Formula, Space group, System, Theory, Remark, Result
Sr4Ga3Ge, "Pmm2, no. 25", "neutral V_Ga defect (site 2 of 3), 32-atom cell", r2SCAN, -, average DOS within approximately ±0.4 eV of the Fermi level 0.656 states/eV per atom
ScZnSn (0 1 0) surface, "Pnma, no. 62", 8.6 Å film, r²SCAN+SOC, -, average DOS within approximately ±0.2 eV of the Fermi level 0.577 states/eV per atom
YPO4 (yttrium phosphate), "P6_222, no. 180", -, LDA, doubtful: it includes the strain energy of another functional's geometry, E_f -3.14 eV per atom
ScTiIrNi, "F-43m, no. 216", -, MACE-MPA-0 (machine-learned potential), without LO-TO splitting, maximum zone-center phonon frequency (no LO-TO splitting) 251 cm^-1
Fe13Si2, "P-1, no. 2", "Sn_Si defect, 1 in 4", r2SCAN, -, lattice constant a 4.075 Å; cell parameter along the b axis 6.451 Å; lattice constant c 7.403 Å; mean distance between the dopant and its 8 nearest neighbours 2.591 Å; relative variation of the volume per atom 3.003 %
SrMnTeO6 (11-20) surface, "P312, no. 149", 10.2 Å film, PBEsol, -, net magnetization 0.33 Bohr magnetons per atom
SrCaMnSe3, "Cmcm, no. 63", "I_Se defect (6-fold site), 1 in 18", r2SCAN, not the ground state, lattice constant a 4.201 Å; cell parameter along the b axis 13.89 Å; lattice constant c 11.24 Å; mean distance between the dopant and its 2 nearest neighbours 2.873 Å; relative variation of the volume per atom 1.679 %
PdTaF6, C2/m, -, rVV10, -, bulk modulus B 24 GPa
FrRb3Se2, P-4m2, "neutral Rb vacancy (site 1 of 3), 24-atom cell", HSE06, -, calculated width of the largest electronic gap close to E_F 2.158 eV; total spin moment m_s of the cell 1 μB; maximum site-projected spin moment 0.113 μB
ordered Ga0.8Al0.2As0.4Sb0.6, "Cm, no. 8", "neutral Al_Ga defect (next to 4 Sb), 30-atom cell", r2SCAN, -, mean outward relaxation of the nearest neighbours around the defect 0.013 Å; displacement d_max of the most displaced host atom 0.014 Å
LaPTe (0 1 0) surface, "Pnma, no. 62", 6.0 Å film, SevenNet-l3i5 (machine-learned potential), -, E_surf 0.68 J m-2
Nb2MoCo (1 1 0) surface, "P4/mmm, no. 123", 8.9 Å film, PBEsol, -, average nearest-neighbor distance ⟨d_NN⟩ 2.570 Å; film thickness (nucleus to nucleus) 6.637 Å; minimum interatomic distance 2.426 Å